- Ga2O3 in the amorphous state, O atom (bonded to 3 Ga; to 2 Ga without the defect; 2.08 Å from the defect) at interstitial H (charge -1; as H on metal; nearest metals Ga at 1.5 Å, Ga at 2.5 Å, Ga at 2.8 Å, Ga at 3.2 Å and Ga at 3.4 Å): HSE06 on r2SCAN geometries (remark: such values missed their lab check; a learned potential made the glass; usually not the lowest form at this charge) electric quadrupole coupling constant C_Q of the O-17 nucleus 6.03 MHz
- amorphous ternary oxide containing indium and zinc in a mole ratio of 5 to 1, O atom (bonded to 2 In and 1 Zn; to 3 In and 1 Zn without the defect; 3.50 Å from the defect) at an O vacancy holding one H (charge +1; as H on metal; the missing O was bonded to 4 In; nearest metals In at 2.0 Å, In at 2.4 Å, In at 2.5 Å, In at 2.7 Å and Zn at 3.1 Å): HSE06 on r2SCAN geometries (remark: such values missed their lab check; a learned potential made the glass; the sign means little, as η is near 1) electric quadrupole coupling constant C_Q of the O-17 nucleus 3.76 MHz
- amorphous In-Zn oxide (In:Zn = 1:2), O atom (bonded to 3 In; 3.75 Å from the defect) at an O vacancy holding one H (charge -1; as H on metal; the missing O was bonded to 2 In and 2 Zn; nearest metals Zn at 1.9 Å, In at 1.9 Å, Zn at 2.4 Å, In at 2.6 Å and Zn at 3.0 Å): LAK on r2SCAN geometries (remark: such values missed their lab check; a learned potential made the glass; it may ionize in a larger cell; metals trap two of the electrons, and in HSE06 such forms are almost never as stable as charge +1) electric quadrupole coupling constant C_Q of the O-17 nucleus 3.78 MHz
- amorphous ternary oxide containing gallium and zinc in a mole ratio of 5 to 1, O atom (bonded to 3 Ga; 3.60 Å from the defect) at an O vacancy (charge 0; the missing O was bonded to 3 Ga and 1 Zn; nearest metals Ga at 1.6 Å, Ga at 1.8 Å, Ga at 2.1 Å, Zn at 2.7 Å and Ga at 3.5 Å): r²SCAN (remark: such values missed their lab check; a learned potential made the glass) electric quadrupole coupling constant C_Q of the O-17 nucleus 5.76 MHz, ηQ 0.00